Calculated properties

compound	case	method	remark	(+3/-1) charge transition level above the VBM of In$_{0.5}$Ga$_{0.5}$As [eV]
an In vacancy near the interface of Al2O3 on cation-terminated In0.5Ga0.5As(001)	3.3 Å into the In0.5Ga0.5As from interface 2, the lower cation-terminated (001) face of In0.5Ga0.5As against Al2O3, at a site bonded to 4 As	DFT (r2SCAN)	one site in one model; one charge is only metastable; the defect moves or rebonds away from this site; includes a wider rearrangement of the stack; not converged with the cell's size; the same calculation in HSE06 missed its lab check	-0.03